Formula & Symmetry & Case & Functional & Remark & Result \\
\hline
TiMnFe2Ir2Al2 & P-4m2 & P-4m2 order with 100% unlike pairs & DFT (r2SCAN) & doubtful: the cells may be in different spin or electronic states, so their differences needn't come from the stated change & average DOS within approximately ±0.4 eV of the Fermi level 0.902 states/eV per atom; spin polarization near the Fermi level -20.84 % \\
In4B3N2As5 & R3m & - & WC & - & average DOS within approximately ±0.4 eV of the Fermi level 0.284 states/eV per atom \\
FeRh2In & Pm-3m & - & SOGGA & - & average DOS within approximately ±0.4 eV of the Fermi level 0.744 states/eV per atom; spin polarization near the Fermi level -60.78 %; maximum local spin moment 3.209 Bohr magnetons; magnetocrystalline anisotropy K per atom (K > 0 for an easy axis) 0.000 meV/atom; magnetocrystalline anisotropy energy density (positive for an easy axis) 0.000 MJ/m³; element-resolved orbital moment for the most magnetic element 0.069 Bohr magnetons \\
SrLa3Mg4 & I4/mmm & - & DFT (PBEsol) & - & average DOS within approximately ±0.4 eV of the Fermi level 1.028 states/eV per atom; total-energy difference E − E(ordered P4/mmm) -4.775 meV/atom \\
TiMo3S4Se4 & P3m1 & - & rVV10 & - & average DOS within approximately ±0.4 eV of the Fermi level 0.165 states/eV per atom \\
W6CoPtNi4 & Amm2 & -4.5% (100) biaxial strain, out-of-plane dimension fixed & hybrid DFT (HSE06) & - & average DOS within approximately ±0.4 eV of the Fermi level 0.486 states/eV per atom; E(ε) − E(0) 138.7 meV/atom; mean biaxial stress (tension positive) -41.57 GPa \\
Ga3Al3N5As & Pmm2 & - & DFT (r2SCAN) & - & average DOS within approximately ±0.4 eV of the Fermi level 0.078 states/eV per atom \\
Pt7Ni4 & P-1 & - & DFT (r2SCAN) & - & average DOS within approximately ±0.4 eV of the Fermi level 1.036 states/eV per atom; spin polarization near the Fermi level -48.20 %; maximum local spin moment 0.983 Bohr magnetons \\